HSE06 gives O_C–O_C in 4H-SiC (minimum-energy configuration at every charge state) (remark: not checked against measurements) a transition level above the valence band top at a hydrostatic volume change of -1.5% (0/-1) of 3.088 eV, a transition level above the valence band top at a hydrostatic volume change of +1.5% (0/-1) of 3.095 eV and a transition level above the valence band top at -2% biaxial strain in the (001) plane (0/-1) of 2.955 eV.